First-principles data

AuTeI [P2_1/c, no. 14], (001) surface plane, slab thickness = 10.7 Å / DFT (PBEsol) / surface energy 0.24 J/m2
BaSrTi2O6 [P4/mmm, no. 123] / MACE-MPA-0+D3(BJ) (machine-learned potential) / volume 12.4 Å³/atom
ordered Ge0.5Si2.5N4 [Pm, no. 6] / HSE06@PBE / calculated widest gap near the Fermi level 5.458 eV / calculated gap between filled and empty levels 5.458 eV
GeSi5C5Sn [Cm], neutral Si vacancy (site 4 of 5), 36-atom cell / DFT (PBE) / density of states within about 0.4 eV of the Fermi level 0.034 states/eV per atom
CdGeO3 [R-3c, no. 167], Ga substitutional on Ge (GaGe), 1 in every 8 substituted / LAK / calculated widest gap near the Fermi level 2.299 eV / calculated gap between filled and empty levels 0.000 eV
Fe2Ni3 [C2/m], (100) surface, 10.7 Å film / DFT (PBEsol) / net moment 1.48 μB/atom
WGe2 [I4/mmm, no. 139], (001) surface plane, slab thickness = 4.1 Å / DFT (PBEsol) / mean distance to the nearest neighbour 2.651 Å / distance between the film's outermost nuclei 2.635 Å / shortest distance between two atoms 2.635 Å
rock-salt YSb [Fm-3m, no. 225], Sn substitutional on Sb (SnSb), x_Sn = 25% / DFT (PBEsol) / density of states within about 0.4 eV of the Fermi level 0.348 states/eV per atom
Bi2OS2, sheet / WC / ionization energy 5.10 eV
ordered Cd$_{0.4}$Zn$_{0.6}$S [Cm, No. 8], B replacing Zn (site 2 of 3), 1 out of 9 / DFT (PBEsol) / lattice constant a 6.705 Å / lattice constant b 3.869 Å / lattice constant c 16.26 Å / mean distance from the doped site to its 4 nearest neighbours 1.995 Å / change in volume per atom -1.815 %
Ni2AuCuSn4 [P2/m], Li substituting for Ni (next to 2 Cu and 6 Sn), 1 in 8 / DFT (PBEsol) / density of states within about 0.4 eV of the Fermi level 0.413 states/eV per atom
ordered Ta0.25Nb0.75C [P-6m2, no. 187], Sb substitutional on Nb (SbNb) (site 2 of 2), 1 in every 12 substituted / PET-MAD-S 1.6 (machine-learned potential) / substitution energy 5.86 eV
AgGaSeTe [Cc], (010) surface, 12.9 Å film / DFT (PBEsol) / electron affinity 4.24 eV
ordered Sn0.75Ge0.25O2 [I-42m, no. 121] / DFT (r2SCAN) / highest zone-centre vibration of the computed cell 774.7 cm⁻¹
CaMg4Hf [P-6m2, no. 187] / MACE-MPA-0 (machine-learned potential) / shear modulus (Hill average) 9.35 GPa / Young's modulus (Hill average) 25.95 GPa / elastic constant C11 75.78 GPa / elastic constant C12 25.34 GPa / elastic constant C13 25.02 GPa / elastic constant C33 50.83 GPa
rock-salt NbC [Fm-3m, no. 225], (001) surface plane, slab thickness = 11.2 Å / DFT (PBE) / density of states within about 0.2 eV of the Fermi level 0.370 states/eV per atom
Pb5Sb [R32, no. 155] / DFT-LDA / density of states within about 0.2 eV of the Fermi level 0.487 states/eV per atom
Ga6PAs5 [P3m1, no. 156], Si substitutional on As (SiAs) (site 1 of 5), x_Si = 5% / hybrid DFT (HSE06) (remark: doubtful) / net spin moment of the cell 0.000 μB / largest spin moment on one atom 0.000 μB
LaScSi [I4/mmm, no. 139], (100) surface plane, slab thickness = 8.7 Å / DFT (PBE) / density of states within about 0.2 eV of the Fermi level 1.491 states/eV per atom
ScS [R-3m, no. 166], biaxially strained by +3% in the (111) plane / DFT (PBE) / density of states within about 0.4 eV of the Fermi level 0.579 states/eV per atom
Au6CdZrSe4S2 [P1, no. 1] / DFT (PBEsol) / density 8.927 g/cm³ / mean distance to the nearest neighbour 2.459 Å / lattice constant a 7.574 Å / lattice constant b 7.694 Å / lattice constant c 7.774 Å / mean distance from Se to its 3 nearest neighbours 2.551 Å
Te3Se5 [Pm-3m, no. 221] / DFT (PBEsol) / density 6.415 g/cm³ / mean distance to the nearest neighbour 2.930 Å / lattice constant a 5.861 Å / mean distance from Te to its 6 nearest neighbours 2.930 Å / mean distance from Se to its 6 nearest neighbours 2.930 Å
InTeI [P2_1/c, no. 14], two-dimensional crystal, 1L / revPBE+D3(BJ) / electron affinity 4.34 eV
HfPtS4 [P2/m, no. 10], two-dimensional crystal, 1L / DFT (PBEsol) / electron affinity 5.25 eV
cubic GaP / HSE06@PBE / calculated band gap 2.32 eV; vs experimental value: band gap = 2.26 eV (cubic, 300 K)
BaInBO3F2 [P-62c, no. 190], neutral B vacancy (VB), 48-atom supercell, elemental reference states / DFT (PBEsol) / defect formation energy 10.72 eV
zinc-blende CdS [F-43m], (110) surface, 10.3 Å film / PBE+D3 / ionization energy 5.84 eV; vs experimental value: CdS (phase not stated): ionisation energy = 6.7 eV (single crystal, (110) face, 1x1 surface)
Hf3S4Se2, two-dimensional crystal / DFT (PBEsol) / lattice constant a 3.641 Å / lattice constant b 18.90 Å / height between the outermost atoms 3.227 Å
ScGe2NbO8 [I-4, no. 82], neutral Nb antisite on the Ge site (NbGe) (site 2 of 2), 24-atom supercell, elemental reference states / MACE-MPA-0+D3(BJ) (machine-learned potential) / defect formation energy -2.80 eV
TiSnS4 [Imma] / revTPSS / calculated band gap 0.00 eV
Hf3ZrN4 [Pm-3m] / DFT-LDA (remark: doubtful: it includes the strain energy of another functional's geometry) / energy of mixing from ZrN and HfN in the Fm-3m structure -0.568 meV/atom
BaSrHfTiO6 [Cm] / DFT (PBE) (remark: doubtful) / hole mass (harmonic mean over directions) 1.240 m_e